DFT results

bcc Mo(111) under a thin melt-quenched SiO2 layer, layer of 39 atoms per nm², mean of 2 samples, 155 Å² surface cell by PBEsol + Boltzmann transport (remark: the same calculation in r2SCAN missed its lab check; a learned potential made the layer) → diffuseness 1 - p of electron scattering (share of drift momentum lost, 0 if specular) 0.872, added resistivity times thickness per surface of a thick film 9.81 μΩ cm nm
Si-terminated (111) face of cubic fluorite-type CoSi2 with an isolated Ta adatom in each surface cell, termination whose next layer down is (Co) at a depth of 0.77 Å, periodic surface cell of 147 Å² by LAK + Boltzmann transport (remark: the same calculation in r2SCAN missed its lab check on pure metals) → diffuseness 1 - p of electron scattering (share of drift momentum lost, 0 if specular) 0.628, added resistivity times thickness per surface of a thick film 11.97 μΩ cm nm, diffuse-scattering cross-section per defect 48.5 Å², rise in resistivity times thickness over the clean surface's, scaled to one defect per nm² 9.24 μΩ cm nm